Formula	Space group	System	Theory	Result
Zr5Ru	P4/mmm, no. 123	(1 1 0) facet, 6.9-Å-thick slab	GGA-PBEsol	calculated bandgap 0.00 eV
Nb2Co2GaSb	I-42d, no. 122	(1 1 0) facet, 4.1-Å-thick slab	HLE16	work function φ 4.55 eV